{"compound": "CH3CH(CH3)OH* → CH3CH(CH3)O* + H* on Ir(111) already carrying 2.9 × 10¹⁴ PF3/cm²", "system": "1.03 nm² surface supercell", "method": "optB88-vdW//rev-vdW-DF2", "remark": "the same calculation in rev-vdW-DF2 missed its lab check on clean surfaces' barriers", "reaction barrier measured from the adsorbed reactant [eV]": 0.78, "transition-state energy relative to that on the clean surface, both referenced to the gas phase [eV]": -0.14}
{"compound": "bare Cu(111)", "system": "N atom (bonded to 2 C and Ti; N-C 1.45 to 1.46 Å, N-Ti 1.91 Å) of intact adsorbed Ti(NMe2)4, coverage 0.67 per nm²", "method": "r2SCAN ΔSCF on r2SCAN+rVV10 geometries", "remark": "its lab check passed, but had no case like this", "N 1s binding energy (referenced to the Fermi level, calibrated to one measured line) [eV]": 398.17}
{"compound": "gallium nitride (GaN)", "system": "Zn incorporated on the Ga sublattice adjacent to the Li interstitial, charge 0, atom: N with 1 Li at 1.93 Å, 3 Ga at 1.93 to 1.95 Å and 1 Zn at 2.11 Å, 1.9 Å from the defect", "method": "HSE06 ΔSCF on r2SCAN geometries", "remark": "such values missed their lab check", "ΔE_B(N 1s) relative to the perfect crystal [eV]": -0.27}
{"compound": "Al(CH3CH(CH2)CH3)(CH3O)/Al-terminated D0₂₃-ZrAl3(110)", "method": "rev-vdW-DF2", "carbon–oxygen bond length in the adsorbate [angstrom]": 1.44}
{"compound": "oxidative addition of PH3 to Ir(acac)(CO)2 to form IrH(acac)(PH2)(CO)2 in the gas phase", "system": "acac: acetylacetonate", "method": "PW6B95-D3(BJ)//ωB97X-D3(BJ)", "remark": "the same calculation in ωB97M-V missed its lab check on activation energies", "ΔH‡(298 K) relative to separated reactants on the singlet surface [kJ/mol]": 89.5}
{"compound": "gallium arsenide (GaAs)", "space_group": "F-43m", "system": "Li interstitial at the As-core Lomer dislocation, Burgers vector 1/2⟨110⟩, line along ⟨110⟩, glide plane (001), core structure: 5/7 ring, one defect per 16.0 Å of line", "method": "HSE06 on r2SCAN geometries", "remark": "the same calculation in r2SCAN missed its lab check in Si; may be much too strong, as the cell's other dislocations add to the shear; only the best place tried, as it's hardly bound or is repelled; includes the potential of a charged line, which depends on the cell; the crystal between the cell's cores is strongly sheared", "binding energy to the dislocation in charge state +1 (positive = attractive) [eV]": -0.02}
{"compound": "amorphous InGaZnO4 of low density (4.75 g/cm³)", "system": "Zn atom (bonded to 4 O; 3.38 Å from the defect) at two interstitial H from a split H2 (charge 0; as one H on metal and a hydroxyl; the metals nearest to either H are In at 1.7 Å, Zn at 2.4 Å, Zn at 2.4 Å, In at 2.8 Å and Zn at 3.4 Å)", "method": "LAK on r2SCAN geometries", "remark": "such values missed their lab check; a learned potential made the glass; the structure isn't a minimum in HSE06", "⁶⁷Zn C_Q [MHz]": 28.0}
{"compound": "amorphous In-Ga-Zn oxide (In:Ga:Zn = 1:3:2)", "system": "O atom (bonded to 2 In, 1 Ga and 1 Zn; 3.69 Å from the defect) at an O vacancy (charge +2; the missing O was bonded to 1 In, 2 Ga and 1 Zn; nearest metals In at 2.1 Å, Zn at 2.3 Å, Ga at 2.4 Å, Ga at 2.4 Å and In at 2.8 Å)", "method": "LAK on r2SCAN geometries", "remark": "such values missed their lab check; a learned potential made the glass", "NQCC C_Q for ¹⁷O [MHz]": 2.87}
{"compound": "[Au(C2H3O2)(OH)(H2O)2]⁺(aq)", "system": "square planar, singlet, ligand bound by 1 carboxyl O; ligand, in any protonation state: acetate", "method": "B3LYP-D4/C-PCM with no outer waters", "O–H distance for the bond involving the most positive hydrogen atom [angstrom]": 0.978, "zero-point energy correction [kJ/mol]": 304.6, "ligancy of Au": 4}
{"compound": "clean (0001) surface of cobalt", "system": "surface Co atom (bonded to 9 Co, and to Al of the adsorbate; level with the adsorbate-free surface's top heavy atom; one of 3 alike) beside reacted AlMeCl2 (split into CH3Al (on Co) and 2 × Cl (on Co)), adsorbate coverage of 1.19 per nm²", "method": "r2SCAN ΔSCF on r2SCAN+rVV10 geometries", "remark": "its lab check passed, but had no case like this; its calibration, in a metal, may not carry over; other products may be lower; about the mean of a spin-split line", "Co 2p3/2 binding energy (referenced to the Fermi level, calibrated to one measured line) [eV]": 778.38}
{"compound": "gas-phase dissociation Ti(NMe2)2(OH)⁺ → Ti(NMe2)(OH) + NMe2⁺ (rearranged)", "method": "ωB97M-V//ωB97X-D3(BJ)", "remark": "not checked against measurements", "energy of dissociation at 0 K [eV]": 3.11}
{"compound": "dissociation of adsorbed MoCl2 into MoCl* and Cl* on Si-terminated Mo5Si3(110)", "method": "harmonic transition-state theory on optB88-vdW//rev-vdW-DF2", "remark": "the same calculation in rev-vdW-DF2 missed its lab check on barriers; the barrier may be too low, as DFT didn't follow the whole path", "lg(k_fwd/s⁻¹) at 200 °C": 1.0, "lg(k_fwd/s⁻¹) at 300 °C": 3.2, "lg(k_fwd/s⁻¹) at 400 °C": 4.7, "log10 of the backward rate constant in site⁻¹ s⁻¹ at 300 °C and unit coverages": 4.0}
{"compound": "amorphous Ga-Zn oxide (Ga:Zn = 1:1)", "system": "Ga atom (with a share of the trapped electrons; neighbours O at 1.87, 1.91 and 1.93 Å; nearest metal Ga at 2.49 Å; 2.54 Å from the defect) at interstitial H (charge -1; as a hydroxyl; nearest metals Ga at 2.5 Å, Zn at 2.6 Å, Zn at 2.8 Å, Zn at 2.8 Å and Ga at 3.1 Å)", "method": "r²SCAN", "remark": "such values missed their lab check; a learned potential made the glass; metals trap two of the electrons; includes a lasting rearrangement of the glass", "⁷¹Ga NMR quadrupolar coupling parameter C_Q [MHz]": -19.2, "asymmetry parameter η of the electric field gradient tensor": 0.61}
{"compound": "the reaction TiCl4* → TiCl3* + Cl* on Si-terminated C54-TiSi2(111) precovered with 5.9 I per nm²", "system": "1.36 nm² cell", "method": "harmonic transition-state theory on rev-vdW-DF2", "remark": "this method missed its lab check on clean surfaces' barriers; the layer has a lower arrangement that the search missed; any barrier to entering the layer is left out; only an estimate, as no saddle converged; may be too fast, as any rise to the separated fragments isn't counted", "log10 of the reactive uptake coefficient at 300 °C, excluding site blocking by the layer": -5.4}
{"compound": "single W impurity in carbon-doped silicon oxide (SiCOH) with 25% CH2 bridging", "system": "charge state 0, averaged over the lowest-energy site in each cell", "method": "PBEsol on r2SCAN geometries", "remark": "not checked against measurements; the glass is a bond-switching model", "solution energy relative to bulk W [eV]": 5.30, "solution energy with a gas-phase W atom as reference [eV]": -3.84}
{"compound": "HfAl", "space_group": "Cmcm", "system": "C interstitial adjacent to a missing Al atom, in a hole beside the vacant site", "method": "GGA-PBEsol", "remark": "not checked against measurements", "formation energy relative to that of off-center C on Al's site [eV]": -0.26}
{"compound": "the aqueous oxidation of the Si-Si bond of SiHF-Si on an edge of a ten-atom cage cut from silicon and capped with H, as on a (100) face (a cluster model of silicon) by H2O2 with HCl", "system": "3 further explicit waters, etchant at 1 mol/L, its parts already together, one-step oxidation", "method": "ωB97M-V/C-PCM//B3LYP-D4", "remark": "this method missed its lab check; the change with temperature is unreliable", "log10(k_Eyring/s⁻¹) per bond at 80 °C with 1 mol/L pre-associated etchant": -2.8}
{"compound": "gold (Au)", "space_group": "Fm-3m", "system": "Mg_Au at the (111) CTB", "method": "PBEsol on rescaled r2SCAN geometries (VASP)", "remark": "not checked against measurements", "segregation energy at the site closest to the fault plane (negative = bound) [eV]": -0.007, "minimum segregation energy among sites near the fault, negative if attractive [eV]": -0.012}
{"compound": "aluminum nitride (AlN)", "system": "B incorporated on the Al sublattice adjacent to Sc incorporated on the Al sublattice, charge +1, spin 1/2, about Cs symmetry, nucleus: Al with 4 N at 1.88 to 1.90 Å, 4.61 Å from the atom with the most spin, mean of 2 alike", "method": "DD-PBE0 on HSE06 geometries", "remark": "the isotropic part lacks core polarization", "²⁷Al Fermi contact coupling A_iso [MHz]": 3.65, "b(²⁷Al) = (A_∥ − A_iso)/2 [MHz]": 1.19}
{"compound": "silicon (Si)", "system": "Sb substitutional adjacent to a Sb substitutional, total magnetic moment 0 μB for q = +2 and 1 μB for q = +1", "method": "DD-r2SCAN", "remark": "the pair isn't bound at some charges; depends on the cell's size", "transition level ε(2+/+) measured from the VBM [eV]": 0.85, "transition level ε(2+/+) measured down from the CBM [eV]": 0.29}
{"compound": "HfO2", "space_group": "Pca21", "system": "W on Hf's site, charge -3, spin 1/2, about C1 symmetry, nucleus: Hf with 7 O at 2.06 to 2.20 Å, 3.48 Å from the atom with the most spin", "method": "DD-PBE0 on HSE06 geometries", "remark": "hardly checked against measurements for such a metal; the electron may be partly the host's own; the isotropic part lacks core polarization", "Hf-177 isotropic HFCC [MHz]": 12.6, "¹⁷⁷Hf dipolar HFC A_dip (A∥ = A_iso + 2A_dip) [MHz]": 0.40}
{"compound": "bixbyite dysprosia", "system": "Li incorporated on the Dy sublattice, lattice site of multiplicity 8 and Wyckoff letter a, bonded to 6 O, bond lengths averaging 2.28 Å", "method": "DD-RSH-CAM", "PL FWHM (300 K, electron capture, initial charge -1) [eV]": 0.70}
{"compound": "interstitial O in amorphous In-Ga-Zn oxide (In:Ga:Zn = 2:1:3)", "system": "mean over sites", "method": "HSE06 (relaxed in HSE06)", "remark": "a learned potential made the glass; not checked against measurements; it may sooner change its charge at some sites; a lower hop is often missed; the sites that gave a value needn't be typical", "lowest single-hop barrier (charge -2, the spare oxide ion moves on) [eV]": 0.98}
{"compound": "antimony(III) telluride (Sb2Te3)", "system": "primary Te recoil, tetradymite, 3 × Sb coordination, 140-atom box at 0 K, r2SCAN+rVV10 equilibrium lattice, recoil about 3° off [10-10] and 64° off a bond, impact parameter 1.8 Å to the Sb atom 4.9 Å downstream, one 8.29 eV trajectory", "method": "r2SCAN molecular dynamics", "number of surviving Sb vacancies": 0.00, "number of surviving Te vacancies": 1, "number of displaced atoms remaining (interstitial, off-site or antisite)": 2, "number of atoms relocated to another lattice site of their own species": 0.00, "final PKA displacement [angstrom]": 3.6}